First-principles data

The complex formed by an In vacancy defect and W substituting for In (Vac_In–W_In) in InGaZnO4 (space group No. 10) (Ga and Zn ordered in rows, charge -1, spin 1/2, on the In site with 6 O at a mean 2.19 Å and the In site with 6 O at a mean 2.19 Å, about C1 symmetry, nucleus: W with 6 O at 1.81 to 2.16 Å, part of the defect and with the most spin) was studied in hybrid DFT (HSE06) (remark: transition-metal guests' couplings missed their lab check; sensitive to the k-mesh; the orbital term is left out, and may be large; the isotropic part lacks core polarization; in a test radical the isotropic part was over 25% off the all-electron value), where its axial ¹⁸³W hyperfine coupling b (A∥ = a + 2b) equals -34.7 MHz. Within hybrid DFT (HSE06), the complex formed by W substituting for Hf and Sc substituting for Hf (W_Hf–Sc_Hf) in monoclinic HfO2 (space group No. 14) (charge 0, spin 1/2, about C1 symmetry, nucleus: W with 7 O at 1.90 to 2.22 Å, part of the defect and with the most spin) (remark: transition-metal guests' couplings missed their lab check; the orbital term is left out, and may be large; the isotropic part lacks core polarization; in a test radical the isotropic part was over 25% off the all-electron value) is found to have an axial ¹⁸³W hyperfine coupling b (A∥ = a + 2b) of 34.9 MHz.